{"formula": "reaction intermediate for cleavage of the W–O bond in WO2(OH)-OWO2OH (WO3 cluster model) by HCl in aqueous solution", "case": "3 further explicit waters, etchant at 1 mol/L, its parts already together, a path on which the metal first binds the new group; at this point: with the bond whole and a new group other than water on the metal", "xc": "ωB97M-V/SMD//B3LYP-D4", "W-O Wiberg bond order (bond to the leaving group)": 0.82, "intrinsic atomic orbital charge on the central W [e]": 1.94, "intrinsic atomic orbital charge on the leaving O [e]": -0.81, "W-Cl Wiberg bond order (new bond)": 0.61}
{"formula": "1st TS for W-O cleavage with HF2⁻(aq) as the etching species and the WO2(OH)-OWO2OH cluster standing in for WO3", "case": "4 further explicit waters, etchant at 1 mol/L, a path on which the metal first binds the new group; at this point: W-F forms and H transfer", "xc": "ωB97M-V/SMD//B3LYP-D4", "W-O Wiberg bond order (bond to the leaving group)": 0.83, "intrinsic atomic orbital charge on the central W [e]": 2.07, "intrinsic atomic orbital charge on the leaving O [e]": -0.83, "W-F Wiberg bond order (forming bond)": 0.04}